r2SCAN meta-GGA gives the (100) facet of orthorhombic Rb3PO4 (rubidium phosphate) [Pnma, No. 62] (top layer O, then 2 Rb) an energy of filled surface states above the top of the valence band of 0.52 eV, a lowest empty surface level below the bottom of the conduction band of 0.37 eV and a half the trace of the surface stress tensor (tensile positive) of 0.3 N/m. r2SCAN meta-GGA predicts that the (001) facet of monoclinic CsNdP4O12 (cesium neodymium tetraphosphate) [P2_1, No. 4] (top layer O, then P and O) (remark: 4f levels left out) has an energy of filled surface states above the top of the valence band of 0.47 eV and a half the trace of the surface stress tensor (tensile positive) of 0.2 N/m. r2SCAN+rVV10 gives the (010) surface of Ba5P4 [Pnma] (ending in P over 2 Ba) an energy of filled surface states above the top of the valence band of 0.20 eV and a half the trace of the surface stress tensor (tensile positive) of 0.2 N/m. r2SCAN+rVV10 gives tetragonal AgMg2AlTe4(001) surface [I-42m, No. 121] (top layer half a plane of Mg, then 2 Te) an energy of filled surface states above the top of the valence band of 0.48 eV and a half the trace of the surface stress tensor (tensile positive) of 0.1 N/m.